Calculated properties

r²SCAN+SOC predicts that Y3Zn2In [P4/mmm] has a density of electronic states g(E) within roughly 0.2 eV on either side of the Fermi level of 0.724 states/eV per atom.